{"compound": "monoclinic Pd5Au5Zn2", "space_group": "C2/m, #12", "method": "r2SCAN meta-GGA", "N(E_F) [per eV per atom]": 0.30}
{"compound": "Sc6Sn2C", "space_group": "Fm-3m", "method": "r2SCAN meta-GGA", "N(E_F) [per eV per atom]": 0.89}
{"compound": "YAu3Ga2", "space_group": "C2/m", "method": "r2SCAN meta-GGA", "N(E_F) [per eV per atom]": 0.29}
{"compound": "orthorhombic MnAsS", "space_group": "Pmn2_1, #31", "method": "r2SCAN meta-GGA", "N(E_F) [per eV per atom]": 0.31}
{"compound": "CaIn2As", "space_group": "Amm2", "method": "r2SCAN+rVV10", "N(E_F) [per eV per atom]": 0.35}
{"compound": "monoclinic NiPd8Pt2", "space_group": "C2/m, #12", "method": "r2SCAN meta-GGA", "N(E_F) [per eV per atom]": 1.15}
{"compound": "monoclinic La2Co2Zn", "space_group": "C2/c, #15", "method": "r2SCAN meta-GGA", "N(E_F) [per eV per atom]": 0.58}
{"compound": "tetragonal Mo2Ru3Ga", "space_group": "P4/mmm, #123", "method": "r2SCAN meta-GGA", "N(E_F) [per eV per atom]": 0.83}
{"compound": "Ca2YCu2", "space_group": "P4/mbm", "method": "r2SCAN meta-GGA", "N(E_F) [per eV per atom]": 0.60}
{"compound": "Nb2RhPt", "space_group": "I4/mmm", "method": "r2SCAN meta-GGA", "N(E_F) [per eV per atom]": 0.72}
{"compound": "tetragonal CaAg6Sn2", "space_group": "P4/mmm, #123", "method": "r2SCAN meta-GGA", "N(E_F) [per eV per atom]": 0.27}
{"compound": "monoclinic Sc6CAs2", "space_group": "P2_1/c, #14", "method": "r2SCAN meta-GGA", "N(E_F) [per eV per atom]": 0.57}
{"compound": "tetragonal NbPt9Ga2", "space_group": "P4/mmm, #123", "method": "r2SCAN meta-GGA", "N(E_F) [per eV per atom]": 0.41}
{"compound": "monoclinic LaRuSn", "space_group": "C2/m, #12", "method": "r2SCAN meta-GGA", "N(E_F) [per eV per atom]": 0.39}
{"compound": "MgPtSn2", "space_group": "P21/m", "method": "r2SCAN meta-GGA", "N(E_F) [per eV per atom]": 0.29}
{"compound": "Y5Fe2B6", "space_group": "R-3m", "method": "r2SCAN meta-GGA", "N(E_F) [per eV per atom]": 0.38}